Calculations on a neutral C interstitial in Y2BiO2 (I4/mmm) (under -0.75% of biaxial strain in the (001) plane (on the ordered crystal's own axes), 25-atom cell) with DFT (PBEsol) yield a density of states within about 0.4 eV of the Fermi level of 0.240 states/eV per atom.